Within r2SCAN+D3(BJ)-ATM, a neutral Al vacancy (site 1 of 2) in Al2TaNbN4O2 (P1) (30-atom cell, from the pure elements) (remark: doubtful: it includes the strain energy of another functional's geometry) is found to have a formation energy of 11.1 eV.
Within r2SCAN+D3(BJ), Nbᵢ⁰ in MoNbSe₄ (P6̄m2) (supercell size: 24 atoms, reference: pure elements) is found to have a formation energy of 0.7 eV.
Within r2SCAN, Mg(Zn)⁰ (site 1 of 2) in ordered Mg₀.₂₅Zn₀.₇₅O (Amm2) (supercell size: 32 atoms, reference: pure elements) is found to have a formation energy of -2.5 eV.
Within PET-OMat-S (machine-learned potential), a neutral Se interstitial in wurtzite CdSe (P63mc) (36-atom cell, Cd-rich) is found to have a formation energy of 2.7 eV.
Within r2SCAN, V(P)⁰ (site 2 of 2) in ordered InP₀.₇₅As₀.₂₅ (I4̄2m) (supercell size: 32 atoms, reference: pure elements) (remark: doubtful) is found to have a formation energy of 2.9 eV.
Within PBE+D3(BJ), Csᵢ⁰ in ordered Cs₀.₂₅Rb₀.₇₅H (Pm3̄m) (supercell size: 32 atoms, reference: pure elements) (remark: doubtful: it includes the strain energy of another functional's geometry) is found to have a formation energy of 2.2 eV.
Within LDA, Ba(Sr)⁰ in Hf₃Sr₂BaO₉ (P4/mmm) (supercell size: 30 atoms, reference: pure elements) (remark: doubtful: it includes the strain energy of another functional's geometry) is found to have a formation energy of -0.3 eV.
Within PBE, V(In)⁰ (site 1 of 3) in ordered In₁.₅Ga₀.₅O₃ (R3) (supercell size: 40 atoms, reference: pure elements) is found to have a formation energy of 8.1 eV.
Within PBE, V(Ti)⁰ (site 1 of 2) in Ti₂ZrH₃ (Ama2) (supercell size: 24 atoms, reference: pure elements) is found to have a formation energy of 2.3 eV.
Within PBE+D3, a neutral Se vacancy (site 1 of 7) in InGa7Se7S (P3m1) (48-atom cell, from the pure elements) (remark: doubtful: it includes the strain energy of another functional's geometry) is found to have a formation energy of 2.8 eV.
Liᵢ⁰ in 2H-MoSe₂ (P6₃/mmc) (24-atom supercell, Mo-rich conditions) was studied in r2SCAN (remark: doubtful: it includes the strain energy of another functional's geometry), where its formation energy equals -0.1 eV.
Within r2SCAN+D3(BJ)-ATM, a neutral Ag vacancy in CuAgBr2 (P-4m2) (32-atom cell, from the pure elements) is found to have a formation energy of -0.2 eV.
V(Hg)⁰ in ordered HgTe₀.₂₅S₀.₇₅ (P4̄3m) (supercell size: 32 atoms, reference: pure elements) was studied in PBEsol, where its formation energy equals 1.8 eV.
Within r2SCAN, a neutral Te vacancy (site 2 of 4) in GeBi4Te7 (P-3m1) (36-atom cell, from the pure elements) (remark: doubtful: it includes the strain energy of another functional's geometry) is found to have a formation energy of 2.2 eV.
A neutral H interstitial in GeSi3C3Sn (R3m) (32-atom cell, from the pure elements) was studied in r2SCAN, where its formation energy equals 0.7 eV.
Within PBE+D3(BJ), Oᵢ⁰ in α-cristobalite SiO₂ (24-atom supercell, O-rich conditions) (remark: doubtful: it includes the strain energy of another functional's geometry) is found to have a formation energy of 1.8 eV.
V(Al)⁰ in chalcopyrite Ga₀.₅Al₀.₅P (supercell size: 32 atoms, reference: pure elements) was studied in PBEsol, where its formation energy equals 4.8 eV.
Hg(Cd)⁰ in ordered Cd₀.₂₅Hg₀.₇₅Se₀.₂₅Te₀.₇₅ (Pmm2) (supercell size: 32 atoms, reference: pure elements) was studied in PET-OMAD-S (machine-learned potential), where its formation energy equals 0.5 eV.
Within PBEsol, Hᵢ⁰ in Zr₂As₃Se (P4mm) (supercell size: 24 atoms, reference: pure elements) is found to have a formation energy of 0.8 eV.
Within PBE+D3(BJ), a neutral S vacancy (site 3 of 4) in NbW3S8 (P-6m2) (36-atom cell, from the pure elements) is found to have a formation energy of 3.6 eV.
V(Al)⁰ in ordered Zn₀.₅Cd₀.₅Al₂O₄ (F4̄3m) (supercell size: 28 atoms, reference: pure elements) was studied in LDA (remark: doubtful: it includes the strain energy of another functional's geometry), where its formation energy equals 12.2 eV.
Within r2SCAN, W(Nb)⁰ in Nb₂W (P3̄m1) (+1% biaxial strain in the (0001) plane (cubic {111}), 27-atom supercell, W-rich conditions) (remark: doubtful: it includes the strain energy of another functional's geometry) is found to have a formation energy of 0.0 eV.
A neutral N vacancy (site 3 of 4) in Ge3N4 (P31c) (28-atom cell, N-rich) was studied in r2SCAN, where its formation energy equals 3.1 eV.
V(Pb)⁰ in TiPbO₃ (P4mm) (supercell size: 30 atoms, reference: pure elements) was studied in LDA, where its formation energy equals 4.3 eV.
Within LDA, V(Si)⁰ in NiCo₃Si₈ (Pm3̄m) (supercell size: 24 atoms, reference: pure elements) is found to have a formation energy of 2.7 eV.
Within rev-vdW-DF2, V(Si)⁰ (next to 5 Si, 3 Ta and 2 W) in W₂TaSi₆ (C2/m) (supercell size: 27 atoms, reference: pure elements) (remark: doubtful: it includes the strain energy of another functional's geometry) is found to have a formation energy of 2.7 eV.
A neutral Ga vacancy in Ti2GaC MAX phase (P63/mmc) (32-atom cell, from the pure elements) was studied in SevenNet-0 (machine-learned potential), where its formation energy equals 1.9 eV.
Within PET-OMAD-S (machine-learned potential), a neutral Ga vacancy (site 1 of 2) in a sheet of GeGa2Te4 (28-atom cell, from the pure elements) is found to have a formation energy of 1.3 eV.
Zr(Cu)⁰ in CuZrTa (I4mm) (supercell size: 27 atoms, reference: pure elements) was studied in PET-OMat-S (machine-learned potential), where its formation energy equals 1.1 eV.
Within vdW-DF-cx, a neutral Ge-on-Sn antisite (site 1 of 2) in SnGeSiN4 (Pm) (28-atom cell, from the pure elements) (remark: doubtful: it includes the strain energy of another functional's geometry) is found to have a formation energy of -1.4 eV.
Agᵢ⁰ in Ag₃Ca₃As₂P (P31m) (supercell size: 27 atoms, reference: pure elements) was studied in PBE (remark: doubtful: it includes the strain energy of another functional's geometry), where its formation energy equals 3.9 eV.
A neutral Pd vacancy in L12 Fe3Pd (Pm-3m) (32-atom cell, Pd-rich) was studied in PET-OMat-S (machine-learned potential), where its formation energy equals 2.0 eV.